Calculated properties

r²SCAN+rVV10 shifted to the HSE06 gap run on RbTlMgCl4 in P21/m finished: n(0) = 1.75, ion-clamped dielectric constant = 3.05, index of refraction n for 589 nm light = 1.78, birefringence in the long-wavelength limit = 0.043, birefringence at a wavelength of 589 nm = 0.047, Abbe's number = 31
r²SCAN shifted to the HSE06 gap run on rhombohedral PmCoH6 in R-3m finished: n(0) = 2.44, ion-clamped dielectric constant = 5.94, index of refraction n for 589 nm light = 2.56, birefringence in the long-wavelength limit = 0.056, birefringence at a wavelength of 589 nm = 0.071, Abbe's number = 16
r²SCAN+rVV10 shifted to the HSE06 gap run on trigonal HfVAt6 in P-31m finished: n(0) = 2.44, ion-clamped dielectric constant = 5.97, index of refraction n for 589 nm light = 2.75, birefringence in the long-wavelength limit = 0.254, birefringence at a wavelength of 589 nm = 0.615, absorption threshold for vertical transitions at α = 1 μm⁻¹ = 2.38 eV
r²SCAN+rVV10 shifted to the HSE06 gap run on triclinic NbSe2Cl2 in P-1 finished: n(0) = 2.56, ion-clamped dielectric constant = 6.54, index of refraction n for 589 nm light = 2.79, birefringence in the long-wavelength limit = 0.198, birefringence at a wavelength of 589 nm = 0.340, absorption threshold for vertical transitions at α = 1 μm⁻¹ = 1.96 eV
r²SCAN+rVV10 shifted to the HSE06 gap run on RaP3 in C2/m finished: n(0) = 2.92, ion-clamped dielectric constant = 8.51, index of refraction n for 589 nm light = 3.51, birefringence in the long-wavelength limit = 0.225, birefringence at a wavelength of 589 nm = 0.468, absorption threshold for vertical transitions at α = 1 μm⁻¹ = 1.89 eV
r²SCAN shifted to the HSE06 gap run on monoclinic Cs3NbF7 in Cm finished: n(0) = 1.50, ion-clamped dielectric constant = 2.25, index of refraction n for 589 nm light = 1.51, birefringence in the long-wavelength limit = 0.008, birefringence at a wavelength of 589 nm = 0.011, absorption threshold for vertical transitions at α = 1 μm⁻¹ = 7.40 eV
r²SCAN+rVV10 shifted to the HSE06 gap run on monoclinic Cs6HF5 in C2/m finished: n(0) = 1.57, ion-clamped dielectric constant = 2.47, index of refraction n for 589 nm light = 1.59, birefringence in the long-wavelength limit = 0.000, birefringence at a wavelength of 589 nm = 0.000, Abbe's number = 50
r²SCAN+rVV10 shifted to the HSE06 gap run on orthorhombic Cs2RbRhO2 in Pnnm finished: n(0) = 2.07, ion-clamped dielectric constant = 4.29, index of refraction n for 589 nm light = 2.23, birefringence in the long-wavelength limit = 0.098, birefringence at a wavelength of 589 nm = 0.144, absorption threshold for vertical transitions at α = 1 μm⁻¹ = 2.73 eV